According to optB88-vdW//rev-vdW-DF2, Si3H8 adsorbed on Ni/Si-terminated NiSi(111) precovered with 1.9 acac per nm² (1.54 nm² cell, acac: acetylacetonate) (remark: the same calculation in rev-vdW-DF2 missed its lab check on clean surfaces; an adsorbed state may be short-lived; the clean surface's cell may differ in width) has an E_ads − E_ads(clean surface), positive if weaker of -0.02 eV.
According to RPBE//rev-vdW-DF2, CH3O adsorbed on Rh(111) precovered with 1.9 (MeCp) per nm² (1.57 nm² cell) (remark: the same calculation in rev-vdW-DF2 missed its lab check on clean surfaces; the clean surface's cell may differ in width) has an E_ads − E_ads(clean surface), positive if weaker of 0.18 eV.
According to r2SCAN+rVV10//rev-vdW-DF2, AlH(CH3) adsorbed on an aluminum-terminated RuAl(100) slab precovered with 13.0 fluorine atoms per nm² (1.07 nm² cell) (remark: the same calculation in rev-vdW-DF2 missed its lab check on clean surfaces; a bond is so stretched that an adsorbate may be little more than its pieces; the layer rearranges into a higher form than its reference, and a lower one may exist; it binds differently on the clean surface) has an E_ads − E_ads(clean surface), positive if weaker of -3.39 eV.
At the RPBE//rev-vdW-DF2 level, SiHI2 adsorbed on Co/Si-terminated CoSi(100) precovered with 3.2 Me-amd per nm² (1.56 nm² cell, Me-amd: N,N'-dimethylacetamidinate) (remark: the same calculation in rev-vdW-DF2 missed its lab check on clean surfaces; the layer has a lower arrangement that the search missed; the clean surface's cell may differ in width) shows an E_ads − E_ads(clean surface), positive if weaker of 2.23 eV.
According to r2SCAN+rVV10//rev-vdW-DF2, Sc(Me-amd)Cp2 adsorbed on Al/Sc-terminated Al3Sc(111) precovered with 3.4 C2H5 per nm² (2.03 nm² cell, Me-amd: N,N'-dimethylacetamidinate) (remark: the same calculation in rev-vdW-DF2 missed its lab check on clean surfaces; it binds differently on the clean surface) has an E_ads − E_ads(clean surface), positive if weaker of 0.45 eV.
At the RPBE//rev-vdW-DF2 level, RuO(CH2CHCHCH2) on O/Ru(10-15) at an O precoverage of 8.9 atoms/nm² (1.35 nm² cell) (remark: the same calculation in rev-vdW-DF2 missed its lab check on clean surfaces; the layer rearranges into a higher form than its reference, and a lower one may exist; a bond is so stretched that an adsorbate may be little more than its pieces; the search may have missed a lower arrangement of the layer) shows an E_ads − E_ads(clean surface), positive if weaker of 2.61 eV.
According to rev-vdW-DF2, SiH3Cl adsorbed on Si-terminated NbSi2(10-12) precovered with 7.8 CH3O per nm² (1.53 nm² cell) (remark: this method missed its lab check on clean surfaces; the surface itself rearranges; an adsorbed state may be short-lived; it may split as it lands; it binds differently on the clean surface) has an E_ads − E_ads(clean surface), positive if weaker of 0.76 eV.
At the rev-vdW-DF2 level, SiHCl2 adsorbed on Si-terminated TaSi2(10-12) precovered with 3.9 N(CH3)2 per nm² (1.53 nm² cell) (remark: this method missed its lab check on clean surfaces; the layer rearranges into a higher form than its reference, and a lower one may exist; an adsorbed state may be short-lived) shows an E_ads − E_ads(clean surface), positive if weaker of 0.73 eV.